Within HSE06-D3(BJ)//r2SCAN+rVV10, the etch step *Ga + *NH + HF(g) + H2O(g) → *Ga-F + *NH-H + H2O(g) (HF splitting its H-F bond over Ga and NH, with H2O as the proton's relay) on GaN(10-10), with one NH2 on each top Ga and one H on each top N (0.99 nm² cell) is found to have a theoretical gap of the thin slab with its surface states (before the step) of 3.57 eV, a highest occupied level of the slab (before the step, relative to vacuum) of -5.74 eV, a lowest unoccupied level of the slab (before the step, relative to vacuum) of -2.17 eV, a theoretical gap of the thin slab with its surface states (at the transition state) of 3.44 eV, a theoretical gap of the thin slab with its surface states (after the step, with any gaseous product gone) of 3.53 eV and a highest occupied level of the slab (after the step, with any gaseous product gone, relative to vacuum) of -6.06 eV. Within HSE06-D3(BJ)//r2SCAN+rVV10, the etch step (*Si)3Si(OH) + H2O2(g) → (*Si)2Si(OH)2 + *Si(OH) (H2O2 breaking the Si-Si back bond) on Si(111) with a single hydrogen atom chemisorbed on each first-layer silicon atom (simulation cell of 1.15 nm²) (remark: its k-points omit Γ, so the gap may be too wide) is found to have a theoretical gap of the thin slab with its surface states (before the step) of 1.84 eV, a highest occupied level of the slab (before the step, relative to vacuum) of -5.22 eV, a lowest unoccupied level of the slab (before the step, relative to vacuum) of -3.38 eV, a theoretical gap of the thin slab with its surface states (after the step, with any gaseous product gone) of 1.95 eV, a highest occupied level of the slab (after the step, with any gaseous product gone, relative to vacuum) of -5.41 eV and a lowest unoccupied level of the slab (after the step, with any gaseous product gone, relative to vacuum) of -3.46 eV. Within HSE06-D3(BJ)//r2SCAN+rVV10, the reaction N-H* + N-InMe2* → (N)2InMe* + CH4 (later ligand exchange; following N-H* + InMe3 → N-InMe2* + CH4; the grafted In is bonded to one N and two NH2 of the surface) on β-Si₃N₄(0001) terminated with 6.0 NH₂ and 6.0 NH groups per nm² (in-plane supercell area of 1.50 nm²) is found to have a theoretical gap of the thin slab with its surface states (before the step) of 4.28 eV, a highest occupied level of the slab (before the step, relative to vacuum) of -5.24 eV, a lowest unoccupied level of the slab (before the step, relative to vacuum) of -0.96 eV, a theoretical gap of the thin slab with its surface states (at the transition state) of 4.13 eV, a theoretical gap of the thin slab with its surface states (after the step, with any gaseous product gone) of 4.03 eV and a highest occupied level of the slab (after the step, with any gaseous product gone, relative to vacuum) of -4.90 eV. Within HSE06-D3(BJ)//r2SCAN+rVV10, the reaction O-SiH2(NMe2)* + H2O → O-SiH2(OH)* + HNMe2 (co-reactant's ligand exchange; following O-H* + SiH2(NMe2)2 → O-SiH2(NMe2)* + HNMe2; the grafted Si is bonded to one O of the surface) on hydroxylated α-cristobalite SiO₂(101) (single silanols, 4.9 OH/nm²) (in-plane supercell area of 1.63 nm²) is found to have a theoretical gap of the thin slab with its surface states (before the step) of 6.14 eV, a highest occupied level of the slab (before the step, relative to vacuum) of -7.10 eV, a lowest unoccupied level of the slab (before the step, relative to vacuum) of -0.96 eV, a theoretical gap of the thin slab with its surface states (at the transition state) of 6.79 eV, a theoretical gap of the thin slab with its surface states (after the step, with any gaseous product gone) of 7.67 eV and a highest occupied level of the slab (after the step, with any gaseous product gone, relative to vacuum) of -8.92 eV. The etch step (*Ge)(*GeH)GeCl2 + HCl(g) → (*Ge)GeCl3 + *GeH2 (HCl breaking the Ge-Ge chain bond; once the site has reacted with 1 HCl) on Ge(110) with a single hydrogen atom chemisorbed on each first-layer germanium atom (simulation cell of 1.36 nm²) was studied in HSE06-D3(BJ)//r2SCAN+rVV10 (remark: its k-points omit Γ, so the gap may be too wide), where its theoretical gap of the thin slab with its surface states (before the step) equals 2.11 eV, its highest occupied level of the slab (before the step, relative to vacuum) equals -5.55 eV and its lowest unoccupied level of the slab (before the step, relative to vacuum) equals -3.44 eV. Within HSE06-D3(BJ)//r2SCAN+rVV10, the etch step (*Ge)(*Si)(*SiF)GeF + H(g) → (*Ge)(*Si)GeHF + *SiF• (H• breaking the Ge-Si dimer bond, from the Ge side) on Si₀.₅Ge₀.₅(100)-2×1 with one F saturating the dangling bond of each dimer atom (at a site with one Ge that starts bonded to F at 1.75, Si at 2.40, Si at 2.47 and Ge at 2.44 Å, whose 2.47 Å bond breaks, 1.22 nm² cell) (remark: its k-points omit Γ, so the gap may be too wide; one random arrangement of the alloy) is found to have a theoretical gap of the thin slab with its surface states (before the step) of 1.82 eV, a highest occupied level of the slab (before the step, relative to vacuum) of -7.38 eV and a lowest unoccupied level of the slab (before the step, relative to vacuum) of -5.55 eV. The reaction O-H* + Sn(tBu)(NMe2)3 → O-Sn(tBu)(NMe2)2* + HNMe2 (first ligand exchange) on InGaZnO₄ (amorphous, OH coverage 6.9 nm⁻²) (in-plane supercell area of 1.16 nm²) was studied in HSE06-D3(BJ)//r2SCAN+rVV10 (remark: one patch of a glass that a learned potential made), where its theoretical gap of the thin slab with its surface states (before the step) equals 3.00 eV, its highest occupied level of the slab (before the step, relative to vacuum) equals -6.69 eV, its lowest unoccupied level of the slab (before the step, relative to vacuum) equals -3.68 eV, its theoretical gap of the thin slab with its surface states (at the transition state) equals 2.20 eV, its theoretical gap of the thin slab with its surface states (after the step, with any gaseous product gone) equals 2.97 eV and its highest occupied level of the slab (after the step, with any gaseous product gone, relative to vacuum) equals -5.76 eV.